DFT results

compound, symmetry, system, functional, remark, result
fluorinated α-Al₂O₃(0001) with 5.1 terminal F and 5.1 bridging F per nm², -, "recoil ejection of F from the surface, 1.37 nm² slab at 0 K, F launched along the outward normal from 2.33 Å below the top atom, 3 bonds to substrate Al", r²SCAN molecular dynamics, not checked against measurements, "estimated kinetic energy remaining in the outward motion of F once free of the surface, given a recoil of 14.99 eV 0.68 eV"
SiCH₃(ads) → CH₃(ads) + Si(ads) on Al/Cu-terminated η2-CuAl(001) in the b < c < a axis setting, -, -, rev-vdW-DF2, this method missed its lab check, barrier height from the adsorbed reactant to the transition state 0.83 eV
OH-terminated α-cristobalite SiO₂(101) with 4.9 OH nm⁻² as single silanols, -, "reaction O-SiI3* + NH3 → O-SiI2(NH2)* + HI (co-reactant's ligand exchange; following O-H* + SiI4 → O-SiI3* + HI; the grafted Si is bonded to one O of the surface), simulation cell of area 1.63 nm²", r²SCAN+rVV10, this method missed its lab check on barriers, "energy barrier relative to the adsorbed reactants 0.66 eV; transition-state energy relative to the separated reactants -0.08 eV; reverse barrier, transition-state energy minus that of an intermediate 0.70 eV; overall ΔE‡ including the desorption step (greatest rise from any state to any that follows it) 0.69 eV"
AlCpCl adsorbed on Al/Cu-terminated θ-CuAl2(101), -, -, RPBE//rev-vdW-DF2, the same calculation in rev-vdW-DF2 missed its lab check, "ΔE_form (ref. Al(s), CH₄(g), HCl(g), H₂(g)) 5.08 eV"
"copper (110) (clean starting surface, added sulfur coverage 2.8 nm⁻²)", -, "recoil ejection of S from the surface, S recoil perpendicular to and away from the surface, outermost site, 5 S–Cu surface bonds, cell area 0.72 nm², 0 K", r²SCAN molecular dynamics, this method missed its lab check on differences between elements' cohesive energies, recoil energy at the ejection threshold 5.45 eV; ratio of the recoil energy threshold to the removal energy with atoms held fixed 1.05
Nb₂N, P3̄1m, "Mn on the N site (Mn_N), lowest-energy inequivalent site, rich limits bounded by the elemental phases or spontaneous vacancy formation, competing compounds not considered", DFT (r2SCAN), not checked against measurements, "Mn impurity formation energy in the Nb-rich limit, referenced to bulk Mn 3.56 eV; Mn impurity formation energy in the N-rich limit, referenced to bulk Mn 6.71 eV"
"Al₀.₆₇Sc₀.₃₃N in the flat-layer P6_3/mmc-type hexagonal structure (planarity imposed), with Mg on 8.33% and Si on 8.33% of cation sites", -, "cell and ions relaxed to zero stress, single Al₂₄Sc₁₆Si₄Mg₄N₄₈ SQS cell", DFT (LDA), not checked against measurements, cell length a 3.418 angstrom; c-axis lattice constant 4.225 angstrom
"Ge(100)-(2×1), with one OH and one H on each dimer, and every OH on the same side of the row", -, "etch step (*Ge)2(*GeH)Ge(OH) + HF(g) → (*Ge)2GeF(OH) + *GeH2 (HF breaking the Ge-Ge dimer bond), at the Ge that starts bonded to O at 1.80, Ge at 2.44, Ge at 2.45 and Ge at 2.51 Å, whose 2.51 Å bond breaks, 1.28 nm² cell", r²SCAN+rVV10, -, "dipole change Δμ per cell along the outward surface normal (TS minus starting surface) -0.10 e Å; TS Hirshfeld charge (reacting F atom) -0.16 e; TS Hirshfeld charge (reacting H atom) 0.08 e; μ_⊥(products adsorbed) − μ_⊥(initial surface) per cell, positive toward the vacuum -0.06 e Å"
the reaction MoO2I2* → MoOI2* + O* on Mo(110) precovered with 14.3 Zn per nm², -, 1.12 nm² cell, harmonic transition-state theory on rev-vdW-DF2, "this method missed its lab check on clean surfaces' barriers; an adsorbed state may be short-lived; it may split as it lands; DFT didn't follow the whole path; may be too fast, as any rise to the separated fragments isn't counted", log10 of the forward rate constant in s⁻¹ at 200 °C -0.7; log10 of the forward rate constant in s⁻¹ at 300 °C 1.6; log10 of the forward rate constant in s⁻¹ at 400 °C 3.2
a-In-Ga-O (cation ratio In:Ga = 2:1), -, metal atom (of those within 4 Å) whose 1s level changes most at interstitial H (charge +1), HSE06 ΔSCF on r²SCAN geometries, "not checked against measurements; a learned potential made the glass; without the cell's charged background, about 0.2 eV higher per unit of positive charge; some sites include a lasting rearrangement of the glass", "mean shift in Ga 2p core-electron binding energy (ΔCEBE) across 14 sites where the atom is gallium, measured from that element's average in the defect-free film 0.15 eV; lowest Ga 2p binding energy shift among 14 Ga sites with respect to the Ga average in the defect-free film -0.32 eV; Ga 2p chemical shift with respect to the average Ga 2p binding energy in the defect-free film, highest of 14 sites where that atom is gallium 0.38 eV; average Ga 2p binding energy shift of the 7 Ga atoms coordinated by 4 O, with respect to the Ga average in the defect-free film 0.12 eV; average Ga 2p binding energy shift of the 4 Ga atoms coordinated by 5 O, with respect to the Ga average in the defect-free film 0.18 eV; average Ga 2p binding energy shift of the 3 Ga atoms coordinated by 6 O, with respect to the Ga average in the defect-free film 0.21 eV"
Ta₃N₅, Cmcm, "Li on the Ta site (Li_Ta), 4c Wyckoff site, 6 N neighbors at an average of 2.08 Å, chemical potentials referenced to the elemental phases (Δμ_i = 0)", rev-vdW-DF2 with HSE06 band edges, not checked against measurements, ΔH_f (E_F = E_VBM + E_g/2) 4.92 eV; favored charge state for the Fermi level at the gap center 1 e
interstitial H in the near-interface region of the Al₂SiO₅/GaN(0001) system, -, "GaN(0001̄) N-face/amorphous Al₂SiO₅, interface 2, 2.8 Å into the Al₂SiO₅, bonds to 1 O (q = +1), to 1 Al (q = -1), E_F at E_V of GaN, chemical potential from H₂ molecules", DFT (r2SCAN), one site in one model; not checked against measurements, E^f (q = +1) -1.74 eV; E^f (q = 0) 2.26 eV